{"formula": "AlGaV₄N₂", "sg": "No. 187", "xc": "OFR2", "DOS within ~0.2 eV of EF [states/eV per atom]": 0.733}
{"formula": "epsilon-Ag3Sn", "sg": "Pmmn", "case": "-1% biaxial strain in the (001) plane", "xc": "WC", "DOS within ~0.2 eV of EF [states/eV per atom]": 0.279}
{"formula": "MoHf₂Si₆", "sg": "No. 21", "xc": "AM05", "DOS within ~0.2 eV of EF [states/eV per atom]": 0.240}
{"formula": "AlIn₂P₃", "sg": "No. 8", "xc": "HSE06 hybrid DFT", "DOS within ~0.2 eV of EF [states/eV per atom]": 0.249}